DFT results

Q: What does r2SCAN on r2SCAN+rVV10 geometries give for a Cl atom (bonded to Si; one of 2 alike) of intact adsorbed Si2Cl6 on clean Mo(110) surface (0.89 nm⁻² coverage) (remark: at best metastable, as a reacted form is lower; a charge-transfer final state, so the main line may lie higher)?
A: The Bader charge of Cl (with the core hole, counting its charge) is -0.10 e and the adsorbate's gain of Bader electrons with the core hole (which overstates the charge transfer) is 0.91.

Task: estimate the r2SCAN on r2SCAN+rVV10 geometries result for a Cl atom (in a molecule with no bond to the surface; bonded to 3 F) of intact adsorbed ClF3 on OH-terminated amorphous SiO2 (4.1 OH nm⁻²) (0.69 nm⁻² coverage) (remark: one small patch, and a learned potential made the glass; the surface is metastable, as it has a lower form).
Answer: Bader charge of Cl (ground state) 1.30 e

Task: estimate the r2SCAN on r2SCAN+rVV10 geometries result for a Cl atom (bonded to Hf; one of 4 alike) of intact adsorbed HfCl4 on (2×1)-reconstructed Si(100) surface with each dimer atom capped by one H (0.85 nm⁻² coverage).
Answer: Bader charge of Cl (ground state) -0.59 e, Bader charge of Cl (with the core hole, counting its charge) 0.11 e, adsorbate's gain of Bader electrons with the core hole (which overstates the charge transfer) 0.14 and range of the initial-state Cl 2p3/2 shifts over the like atoms (highest less lowest) 0.14 eV

Task: estimate the r2SCAN on r2SCAN+rVV10 geometries result for a Cl atom (in Cl3MoO; bonded to Mo) of reacted MoOCl4 (split into Cl3MoO (on Ir) and Cl (on Ir)) on clean Ir(111) surface (0.98 nm⁻² coverage) (remark: other products may be lower; a charge-transfer final state, so the main line may lie higher).
Answer: Bader charge of Cl (with the core hole, counting its charge) 0.04 e and adsorbate's gain of Bader electrons with the core hole (which overstates the charge transfer) 0.82

Q: What does r2SCAN on r2SCAN+rVV10 geometries give for a Cl atom (bonded to Ga) of intact adsorbed GaCl3 on OH-terminated amorphous InGaZnO4 (6.9 OH nm⁻²) (0.86 nm⁻² coverage) (remark: one small patch, and a learned potential made the glass; the surface is metastable, as it has a lower form; at best metastable, as a reacted form is lower)?
A: The Bader charge of Cl (ground state) is -0.58 e, the Bader charge of Cl (with the core hole, counting its charge) is 0.14 e and the adsorbate's gain of Bader electrons with the core hole (which overstates the charge transfer) is 0.12.

Task: estimate the r2SCAN on r2SCAN+rVV10 geometries result for a Cl atom (bonded to B, and to Al of the surface; Cl-B 2.08 Å, Cl-surface Al 2.25 Å) of intact adsorbed BCl3 on amorphous Al2O3 surface with F at an areal density of 7.2 atoms/nm² (0.90 nm⁻² coverage) (remark: one small patch, and a learned potential made the glass; the surface is metastable, as it has a lower form; partly dissociated, with a bond stretched by over 18%; at best metastable, as a reacted form is lower; a bond of the surface opens).
Answer: Bader charge of Cl (ground state) -0.71 e, Bader charge of Cl (with the core hole, counting its charge) 0.03 e and adsorbate's gain of Bader electrons with the core hole (which overstates the charge transfer) 0.14

Q: What does r2SCAN on r2SCAN+rVV10 geometries give for a Cl atom (bonded to As; one of 2 alike) of intact adsorbed AsCl3 on clean Cu(111) surface (1.14 nm⁻² coverage) (remark: at best metastable, as a reacted form is lower)?
A: The Bader charge of Cl (ground state) is -0.43 e, the Bader charge of Cl (with the core hole, counting its charge) is 0.04 e and the adsorbate's gain of Bader electrons with the core hole (which overstates the charge transfer) is 0.79.

Task: estimate the r2SCAN on r2SCAN+rVV10 geometries result for a Cl atom (bonded to 3 Ru of the surface) of reacted SiMe3Cl (split into C3H9Si (on O) and Cl (on Ru)) on (2×2)-O_hcp/Ru(0001) at θ_O = 0.25 (0.99 nm⁻² coverage) (remark: other products may be lower).
Answer: Bader charge of Cl (ground state) -0.48 e, Bader charge of Cl (with the core hole, counting its charge) -0.03 e and adsorbate's gain of Bader electrons with the core hole (which overstates the charge transfer) 0.56